HSE06 + spin-orbit coupling gives orthorhombic AgInSe2 a S (undoped, 600 K) of -663 μV K⁻¹ and a S (undoped, 900 K) of -453 μV K⁻¹.

r2SCAN gives Ba2ZnGa4Al3 [P-4m2] an electron-phonon coupling strength of 0.38, a Σλ_ν/λ for the three lowest phonon branches (ν = 1–3) of 19 %, a superconducting critical temperature Tc of 0.15 K, a superconducting critical temperature Tc (anisotropic calculation) of 0.14 K, a critical temperature Tc estimated with McMillan's equation of 0.18 K and a superconducting transition temperature from the Allen–Dynes formula of 0.18 K.

r2SCAN gives Sr2Bi2O5 [Pnma] a cV(298 K) of 0.285 J/g·K.

r2SCAN+U gives Ca2TaMoO6 [P21/c] (at a temperature of 600 K) a κph ∥ a of 3.4 W/m-K, a b-axis lattice thermal conductivity of 3.2 W/m-K and a κ_lat (c axis) of 3.4 W/m-K.

r2SCAN predicts that Sr11In7 [Fm-3m] (remark: without LO-TO splitting) has an ω_max(Γ) of 167 cm^-1.

r2SCAN + spin-orbit coupling gives MgGeP2 [P-4m2] (remark: The undoped crystal's own electrons and holes change the coefficient by 10 μV/K or more up to 10¹⁸ per cm³ at 600 K and up to 10¹⁹ at 900 K, and the second set's often at heavier doping and lower temperature too. Those values, of which some even have their sign reversed, hang on the gap, and on giving electrons and holes the same relaxation time. r2SCAN usually makes a gap too narrow. HSE06 gives these bands a gap of 1.01 eV) a S (undoped, 300 K) of -462 μV K⁻¹, a S (undoped, 600 K) of -225 μV K⁻¹ and a S (undoped, 900 K) of -155 μV K⁻¹.

r2SCAN predicts that PdCrO4 [Cmmm] (at 600 K) has a 50% thermal conductivity accumulation frequency of 133 cm^-1 and a 90% thermal conductivity accumulation frequency of 293 cm^-1.

r2SCAN gives HoHSe [P-6m2] a high-frequency dielectric constant ε∞ of 7.87, an ε0 − ε∞ of 5.66, a refractive index n of 2.80, a birefringence of 0.007, an electronic zero-frequency reflectivity R(0) of 0.225 and an electronic polarisability of 8.09 Å³ per formula unit.

HSE06 gives the Hg 4f7/2 core level of HgCdTe2 [P-4m2] a core-level binding energy referenced to the VBM of 98.51 eV.

r2SCAN predicts that the O 1s photoelectron line of sodalite-type Ca4Al6O13 (reference: IrO2, in space group 136) has a core-level binding energy referenced to the VBM of 528.14 eV, a XPS binding energy shift of -1.86 eV, an initial-state term of the binding energy shift ΔEB of -4.56 eV and a core-level shift due to final-state effects of 2.70 eV.

r2SCAN gives Al3O3N [Pnma] (remark: without LO-TO splitting) an ω_max(Γ) of 926 cm^-1.

r2SCAN+rVV10 predicts that Ba2TiS4 [Pnma] has a F_vib(50 K) of 33 meV/atom, a F_vib(100 K) of 28 meV/atom, a F_vib(200 K) of 5 meV/atom, a F_vib(298 K) of -27 meV/atom, a F_vib(600 K) of -169 meV/atom and a F_vib(1000 K) of -416 meV/atom.

r2SCAN + spin-orbit coupling predicts that negative charge carriers (e⁻) in AgInGeS4 [I-4] has a thermopower at 600 K for a doping level of 1e+18 cm⁻³ of -416 μV K⁻¹, a thermopower at 600 K for a doping level of 1e+19 cm⁻³ of -226 μV K⁻¹ and a thermopower at 600 K for a doping level of 1e+20 cm⁻³ of -79 μV K⁻¹.

r2SCAN predicts that AgSnTeO6 [C2/c] (at 600 K) has a κph ∥ a of 4.5 W/m-K, a b-axis lattice thermal conductivity of 3.8 W/m-K and a κ_lat (c axis) of 1.9 W/m-K.

r2SCAN+rVV10 predicts that BiGa2Se4 [P4/nnc] (at a temperature of 300 K) has a κph ∥ a of 2.2 W/m-K, a b-axis lattice thermal conductivity of 2.2 W/m-K and a κ_lat (c axis) of 4.7 W/m-K.

r2SCAN gives the Ba 3d photoelectron line of BaGe4O9 [P321] (reference: barium, in space group 229) a core-level binding energy referenced to the VBM of 778.13 eV, a XPS binding energy shift of -2.37 eV, an initial-state term of the binding energy shift ΔEB of -4.73 eV and a core-level shift due to final-state effects of 2.36 eV.